Simulation summary

Crystal & System & Method & Remark & Segregation energy from a substitutional site in bulk NiAl (negative if bound) [eV] \\
\hline
Ge substituting for Al at the Σ3 (111)[1-10] symmetric tilt grain boundary in NiAl with the CsCl structure & on the most open Al site of the GB, 1 solute/0.57 nm² & r²SCAN & not checked against measurements & -0.13 \\